Calculated properties

DFT-PBEsol predicts that ordered Cs0.75Na0.25O2 in C2/m has an average distance from the Na site to its 10 nearest neighbors of 2.746 Å.